DFT results

formula & case & method & remark & result \\
\hline
pristine wurtzite ZnO(10-10) & C atom (in C2H3O2; bonded to 2 O and C) of reacted acetic acid (split into C2H3O2 (on Zn) and H (on O)), coverage 0.75 per nm² & r²SCAN+rVV10 & other products may be lower & shortest C–O bond length 1.26 Å; largest bonded C–O distance 1.27 Å; d(C–C) 1.50 Å; height above the topmost non-hydrogen atom of the adsorbate-free surface 2.4 Å \\
hydroxylated monoclinic ZrO2(-111), with 4.5 bridging OH per nm² & C atom (bonded to 2 O and C, and to O of the surface) of intact adsorbed CF3COOH, coverage 0.75 per nm² & r²SCAN+rVV10 & at best metastable, as a reacted form is lower; a bond of the surface opens & shortest C–O bond length 1.34 Å; largest bonded C–O distance 1.43 Å; d(C–C) 1.55 Å; C–O bond length to the surface 1.40 Å; height above the topmost non-hydrogen atom of the adsorbate-free surface 0.6 Å \\